DFT results

Q: What does rev-vdW-DF2 give for the elementary step SiN(C(CH3)(NCH3))(CH3)* → Si* + Me-amd* over Co(0001) (Me-amd: N,N'-dimethylacetamidinate)?
A: The transition-state N–Si bond length for the bond being broken is 2.63 Å, the TS imaginary mode frequency with a frozen slab (absolute value) is 107 1/cm, the net adsorbate charge at the transition state from Bader analysis is -0.07 e and the E_ZPE(TS) − E_ZPE(IS) is -0.05 eV.

Q: What does rev-vdW-DF2 give for decomposition of adsorbed SiHN(CH3)2 to adsorbed N(CH3)2 and adsorbed SiH on Co/Si-terminated CoSi2(110)?
A: The transition-state N–Si bond length for the bond being broken is 2.81 Å, the TS imaginary mode frequency with a frozen slab (absolute value) is 26 1/cm, the net adsorbate charge at the transition state from Bader analysis is -0.52 e and the E_ZPE(TS) − E_ZPE(IS) is -0.05 eV.